DFT results

Ca3RhP2 (Pnma) by r2SCAN meta-GGA → minimum Rh–P interatomic distance 2.41 Å, minimum Ca–Rh interatomic distance 2.86 Å
YPt2Ga3 (P6/mmm) by r2SCAN meta-GGA → average net Bader charge per Y atom 1.77 e, average net Bader charge per Pt atom -1.20 e, average net Bader charge per Ga atom 0.21 e
Cs2CuPS4 (Fddd) by r2SCAN+rVV10 shifted to the HSE06 gap → optical absorption edge at 1 μm⁻¹ (direct transitions only) 3.25 eV, computed absorption threshold measured from the band-gap energy 0.49 eV, optical absorption edge at 10 μm⁻¹ (direct transitions only) 4.28 eV, coefficient of direct absorption for 589 nm light 0.00 per μm, maximum theoretical PV efficiency for a 0.5-micrometer-thick absorber (direct absorption only) 2.1 %
CaB2S4 (Cccm) by r2SCAN meta-GGA → Pugh's ductility index (B/G) 1.54, vl 6.33 km/s, S-wave velocity VS 3.73 km/s, average elastic wave velocity vm 4.13 km/s, Debye temperature 469 K, κph,min 1.1 W m-1 K-1
Ca3Au (Cmcm) by r2SCAN meta-GGA → C44 7.0 GPa, C55 16.8 GPa, C66 15.8 GPa
La2Mg6Ag3 (P-62m) by r2SCAN meta-GGA → average volume per atom 25.0 Å³ per atom
TbAl3Cl12 (P3112) by r2SCAN+rVV10 → splitting of the top two valence bands 0.00 eV
La2SbTe (Pmmn), 121Sb Mössbauer resonance by r2SCAN+rVV10 → Sb isomer shift relative to InSb 1.18 mm/s, Sb quadrupole interaction eQV_zz -0.98 mm/s, main component Vzz of the EFG tensor at Sb 2.24 ×10²¹ V/m², quadrupole asymmetry parameter for antimony 0.69
Cs3Li2UCl9 (P-3m1) by r2SCAN+U → opposite-spin valence band edge below the VBM 0.65 eV, energy separation between the spin-up and spin-down conduction band minima 0.93 eV
ordered BaTe0.5Se1.5 (Immm) by r2SCAN+rVV10 → reflectance trough wavelength 440 nm, dip reflectivity R_dip 27 %
ZnGeO3 (Amm2) by r2SCAN meta-GGA → formation energy -1.69 eV per atom
Ca2InBi3 (C2/c) by r2SCAN+rVV10 → density 7.59 g/cm^3
Ir2Al8Si (C2/m) by r2SCAN meta-GGA → main component Vzz of the EFG tensor at Si -2.48 ×10²¹ V/m², quadrupole asymmetry parameter for silicon 0.86
MgMn3TiO8 (C2/m) by r2SCAN+U → density of states effective mass for electrons 6.7 mₑ, Nc at 300 K 4.3e+20 cm⁻³, energy of the next same-spin conduction band above the lowest conduction band 0.00 eV, mh 3.1 mₑ, valence-band density-of-states effective mass 7.2 mₑ, valence-band effective DOS at 300 K 4.8e+20 cm⁻³
Hf4Ir7Ge6 (Im-3m) by r2SCAN meta-GGA → reflectivity at 450 nm 54 %, reflectivity at 550 nm 48 %, reflectivity at 633 nm 47 %, reflectivity at 650 nm 47 %
Hf2Ti4In3N3 (C2/c) by r2SCAN meta-GGA → average net Bader charge per Hf atom 1.54 e, average net Bader charge per Ti atom 1.38 e, average net Bader charge per In atom -0.89 e, average net Bader charge per N atom -1.98 e
CaGeSi (P2/m) by r2SCAN meta-GGA → number of 4s electrons per germanium atom in filled states 1.5, occupied Ge 4s band center relative to the Fermi level -9.07 eV, number of 4p electrons per germanium atom in filled states 3.2, occupied Ge 4p band center relative to the Fermi level -3.35 eV, number of 3p electrons per silicon atom in filled states 3.1, occupied Si 3p band center relative to the Fermi level -3.40 eV
Mn3V2O8 (I-4) by r2SCAN+U → mn* parallel to the (001) plane 18 mₑ
Au2InGaO6 (C2/c) by r2SCAN meta-GGA → C44 39.5 GPa, C55 66.6 GPa, C66 80.4 GPa, C15 79.7 GPa, C25 2.2 GPa, C35 6.1 GPa
K2SbF6 (P42/mnm) by HSE06 hybrid DFT → maximum absolute local magnetic moment on Sb (atomic-sphere integration) 0.18 Bohr magnetons
TlBiMnBr6 (P-31c) by r2SCAN+U+rVV10 shifted to the HSE06 gap → real part of the refractive index at 589 nm with the electric field perpendicular to c 2.24, RI at 589 nm (along c) 2.20
La4Ir8P7 (P21/m) by r2SCAN meta-GGA → formation energy -1.15 eV per atom
BaSrIn (Pnma) by r2SCAN meta-GGA → ρλ figure of merit along the worst transport axis 53.4 ×10⁻¹⁶ Ω m²
CaScFe2Si2C (Cm) by r2SCAN meta-GGA → average volume per atom 14.8 Å³ per atom
Cs2ZrF6 (P-3m1) by r2SCAN shifted to the HSE06 gap → optical absorption edge at 1 μm⁻¹ (direct transitions only) 9.27 eV, computed absorption threshold measured from the band-gap energy 0.05 eV, optical absorption edge at 10 μm⁻¹ (direct transitions only) 9.39 eV, coefficient of direct absorption for 589 nm light 0.00 per μm, maximum theoretical PV efficiency for a 0.5-micrometer-thick absorber (direct absorption only) 0.0 %
Ce2PO2 (P-3m1) by r2SCAN meta-GGA → formation energy -2.99 eV per atom
La6IrO12 (R-3) by r2SCAN meta-GGA → mn* parallel to the (001) plane 47 mₑ, electron effective mass along [001] 26 mₑ
Ba3Ag4In4 (C2/m) by r2SCAN meta-GGA → ρλ figure of merit along the worst transport axis 41.9 ×10⁻¹⁶ Ω m²
ThCoGa (P-62m) by r2SCAN meta-GGA → minimum Co–Ga interatomic distance 2.55 Å, minimum Th–Co interatomic distance 2.88 Å
Ca6In5Sn (Cmmm) by r2SCAN meta-GGA → imaginary dielectric function ε2 (interband only) at 3 eV 8.8, imaginary dielectric function ε2 (interband only) at 5 eV 5.3
PdSc3O6 (R-3) by r2SCAN meta-GGA → VB1–VB2 splitting in the spin channel of the VBM 0.00 eV
CaNiO3 (I4/mcm) by r2SCAN+U → volume-specific absorption cross-section σ_abs/V of a small sphere in H₂O (400–700 nm) 32 μm²/μm³, volume-specific absorption cross-section σ_abs/V of a small sphere in H₂O (700–1350 nm) 17 μm²/μm³